Formula, System, Method, Remark, ΔEB(O 1s) referenced to the average line position inside the a-Al2O3 layer without the defect [eV]
bilayer of a-Al2O3 on top of a-InGaZnO4, O atom (bonded to 2 Al at 1.77 to 1.79 Å and 1 In at 2.01 Å; bonded to the added In; 0.7 Å into the amorphous Al2O3 from the interface) at In on Al's site (charge 0; 1.4 Å into the amorphous Al2O3 from the interface) in a stack, HSE06 ΔSCF, atoms' shifts narrowly missed their lab check; one small model of the interface; includes a wider rearrangement of the stack; atoms move off their sites, 0.09